Simulation summary

At the r²SCAN level, an ordered alloy with Be on 1 of 16 Ge sites in Ge in Fd-3m (charge-neutral Ge15Be cell with R3m symmetry, under [111] uniaxial tensile stress, remaining stresses zero) shows a volume change (at 1% tensile strain) of 0.8 %, a volume change (at 2.5% tensile strain) of 1.7 %, a volume change (at 5% tensile strain) of 3.0 %, a volume change (at 7.5% tensile strain) of 4.3 %, a volume change (at 10% tensile strain) of 6.2 % and a volume change (at 12.5% tensile strain) of 8.0 %. At the DD-r2SCAN level, Ti substituting for Hf next to a Li interstitial in baddeleyite-type HfO2 (minimum-energy configuration at every charge state) (remark: the supercell may bias an open shell's anisotropy; not checked against measurements) shows a slope of the formation energy with tensile biaxial strain in the (001) plane (charge -1, Fermi level at the valence band top) of -82 meV/% and a slope of the formation energy with tensile strain under uniaxial stress along [100] (charge -1, Fermi level at the valence band top) of -92 meV/%. At the one-shot HSE06 on r2SCAN+rVV10 orbitals and geometries level, a free-standing (100) slab of polar orthorhombic (Pca21) ZrO2 with 6 cation layers (polar axis c, 1×2 cell, bare, 1 Ba for Zr and 1 O vacancy per 51 Å² cell, dopants in the middle layers) (remark: not checked against measurements; the k-mesh can miss a band edge) shows an ionisation energy (face with the higher vacuum level) of 8.34 eV, an ionisation energy (face with the lower vacuum level) of 7.52 eV, an electron affinity (face with the higher vacuum level) of 3.85 eV, an electron affinity (face with the lower vacuum level) of 3.03 eV and a computed band gap (counting any surface states) of 4.5 eV. According to HISS, Si substituting for Al next to the N vacancy in aluminum nitride (AlN) (total magnetization (μB): 1 for q = -1, 0 for q = -2, metastable minimum for q = -2) (remark: one charge is never the lowest (negative U); such values missed their lab check) has a relaxation energy (charge -1, from the geometry of charge -2) of 0.79 eV, a Huang Rhys factor (charge -1, from the geometry of charge -2) of 13, an effective phonon energy (charge -1, along the -1/-2 configuration coordinate) of 54 meV, a relaxation energy (charge -2, from the geometry of charge -1) of 0.76 eV, a Huang Rhys factor (charge -2, from the geometry of charge -1) of 12 and an effective phonon energy (charge -2, along the -1/-2 configuration coordinate) of 54 meV. At the r²SCAN level, substitutional tin on an ruthenium site in a-Ru70Ta30 (unweighted average over sites) (remark: not checked against measurements; a learned potential made the glass; other atoms move most in some hops; sites were chosen for an easy hop of the host's atom) shows a barrier to hop into a neighbouring Ru vacancy of 0.21 eV. At the PBEsol on r2SCAN geometries level, one impact of a neutral 25 eV Ar atom on F-bearing amorphous Al2O3, rearranged (incident along the surface normal, aim point 0.1 Å from the topmost Al, trajectory 0.84 Å from F (1.3 Å above the top) and 0.10 Å from a top Al, T = 0 K, at peak force on the projectile) (remark: not checked against measurements; one trajectory, not a mean; a learned potential made the glass) shows a potential energy (relative to the slab at rest and the projectile far away) of 6.30 eV. At the harmonic transition-state theory on RPBE//rev-vdW-DF2 level, SiH4* → SiH3* + H* on Mo(321) precovered with 10.8 F/nm² (A = 1.11 nm²) (remark: the layer rearranges into a higher form than its reference, and a lower one may exist; the saddle has no imaginary mode on a rigid slab) shows a log10 of the backward rate constant in s⁻¹ (300 °C, per site at unit coverages) of 9.8. At the HSE06 on r2SCAN geometries level, a Zn atom (bonded to 4 O; 2.59 Å from the defect) at interstitial H (charge +1; as a hydroxyl; nearest metals Zn at 2.5 Å, Zn at 2.5 Å, Zn at 2.6 Å, Ga at 3.1 Å and In at 3.6 Å) in amorphous In-Ga-Zn oxide (In:Ga:Zn = 1:3:6) (remark: such values missed their lab check; a learned potential made the glass; includes a lasting rearrangement of the glass) shows a quadrupole coupling C_Q of ⁶⁷Zn of 15.7 MHz. According to HSE06, Cu substituting for In in indium aluminum arsenide (InAl3As4) in P-43m (ordered alloy) (remark: this method missed its lab check on levels) has an emission width at 300 K (electron capture at charge -1) of 0.24 eV. According to r²SCAN, an O atom (bonded to 2 Ga and 1 Zn; 3.99 Å from the defect) at interstitial H (charge -1; as a hydroxyl; nearest metals Ga at 2.5 Å, Ga at 2.5 Å, Ga at 2.6 Å, Ga at 3.0 Å and Ga at 3.1 Å) in amorphous Ga-Zn oxide (Ga:Zn = 2:1) (remark: not checked against measurements; a learned potential made the glass; metals trap two of the electrons; includes a lasting rearrangement of the glass; without the cell's charged background, about 0.2 eV higher per unit of positive charge; with the core hole its sign may differ) has an initial-state O 1s binding-energy shift (relative to its element's mean in the defect-free film) of -0.38 eV and an initial-state O 1s binding-energy shift (relative to the same atom without the defect) of 0.14 eV. According to rev-vdW-DF2, the Si-terminated ZrSi2(021) surface with one Si atom at 5.3 Å depth replaced by Mo (axes labelled so that c < a < b, relaxed Mo sits off its lattice site) has a distance from Mo to the nearest Zr of 2.86 Å. According to PBEsol, a Cr-vacancy complex in Ag (lowest-energy state along the hop path) has a local moment on the solute of 3.8 μB and a change in the total moment from the defect of 4.5 μB. At the r2SCAN ΔSCF on r2SCAN+rVV10 geometries level, a C atom (in C2H5; bonded to 2 H and C, and to Zn of the surface) of reacted AlEt3 (split into C4H10Al (on O) and C2H5 (on Zn)) on hydroxyl-terminated wurtzite ZnO(0001) with bridging OH at a surface density of 5.6 nm⁻² (adsorption density 0.92 nm⁻²) (remark: not checked against measurements; the slab has an unscreened polarization field; other products may be lower) shows a core-level C 1s binding-energy shift (relative to C bonded to 2 H, C and Al in gaseous AlEt3) of -2.87 eV, an initial-state part of the C 1s shift (relative to C bonded to 2 H, C and Al in gaseous AlEt3) of -1.25 eV and a final-state (screening) part of the C 1s shift (relative to C bonded to 2 H, C and Al in gaseous AlEt3) of -1.62 eV. At the PBEsol on r2SCAN geometries level, dissolved Ir in titanium silicide (TiSi) in Pnma (Δμ_i ≤ 0 and vacancy E_f ≥ 0 as the only bounds on the rich limits, no limits from other compounds) (remark: the same calculation in r2SCAN missed its lab check) shows an equilibrium activation energy of diffusion by Ti vacancies, from its most stable site (Ti-rich) of 8.66 eV and an equilibrium activation energy of diffusion by Ti vacancies, from its most stable site (Si-rich) of 4.51 eV. According to HSE06-D3//r2SCAN+rVV10, acetylacetone (enol) adsorbed on fluorinated bixbyite Y2O3(111), with 9.3 F per nm² (coverage 0.52 per nm², intact) (remark: not checked against measurements; one of several forms of this termination; at best metastable, as a reacted form is lower in r2SCAN+rVV10) has an adsorption energy (negative if bound) of -1.37 eV. According to DD-RSH-CAM, Fe substituting for Al in CuAu-ordered AlGaAs2 (ordered alloy) (remark: this method missed its lab check) has a highest stable charge of 0.00 e and a lowest stable charge of -1 e.